Zn₂SiO₅ in Imm2, B_{Si} defect, on 1 of 4 sublattice sites; MACE-MPA-0+D3(BJ) (machine-learned potential); substitution energy 2.53 eV
Sn₃In, thin film exposing the (0001) face, thickness ~11 Å, Ga replacing the outermost In atoms; HSE06; calculated band gap 0.00 eV
Rb₄HClBr₂ in P2/m; r2SCAN; volume 37.1 Å³ per atom
TaBa₂RbO₅ in Immm, (010)-oriented surface, film thickness 12.9 Å; r2SCAN; ionization potential 4.76 eV
Ru₂SrSiP in I4mm, neutral Oᵢ defect, vs. pure elements, 25 atoms/cell; MS-PBEl (remark: doubtful: it includes the strain energy of another functional's geometry); formation energy -3.31 eV
Tl₂KBr₃ in C2/m, Cl_{Br} defect (site 2 of 2), on 1 of 15 sublattice sites; N12-SX; calculated widest gap near the Fermi level 3.810 eV; calculated gap between filled and empty levels 3.810 eV
GaZn₄Ba₅ in P4/mmm, (110)-oriented surface, film thickness 8.5 Å; HSE06 (remark: doubtful: it includes the strain energy of another functional's geometry); surface energy 0.45 J/m²
HgZn4Se2Te3 in Cm, neutral H interstitial, 30-atom cell, from the pure elements; HSE06 (remark: doubtful: it includes the strain energy of another functional's geometry); formation energy 1.82 eV
ZrPd2In in Fm-3m; PBEsol; density of states within about 0.2 eV of the Fermi level 0.662 states/eV per atom; mean Fermi velocity 4.133 10⁵ m/s
Ga₅InSr₃Ba₂ in P6̄m2, Sc_{Sr} defect (14-fold site), on 1 of 12 sublattice sites; PBEsol; density of states within about 0.4 eV of the Fermi level 0.596 states/eV per atom
Mo₄W₅Ta in P4/mmm, (110)-oriented surface, film thickness 8.9 Å; rev-vdW-DF2; density of states within about 0.2 eV of the Fermi level 0.819 states/eV per atom
Hf2PtNiSi2 in R3m; HSE06; hole mass (harmonic mean over directions) 0.552 m_e; shear modulus (Hill average) 83.63 GPa; Young's modulus (Hill average) 215.2 GPa; elastic constant C11 281.1 GPa; elastic constant C12 116.5 GPa; elastic constant C13 105.2 GPa
Rb2NaVF6 in Fm-3m, neutral F vacancy, 30-atom cell, from the pure elements; PBEsol; formation energy 5.58 eV
InAsS₂Se₂ in C2; HSE06; calculated band gap 2.34 eV
Ge₆Si₅C in Pm, P_{Si} defect (site 2 of 5), on 1 of 10 sublattice sites; r2SCAN; density of states within about 0.4 eV of the Fermi level 0.141 states/eV per atom
Sc2C in R-3m, (11-20) surface, 13.2 Å film; HISS; work function 2.88 eV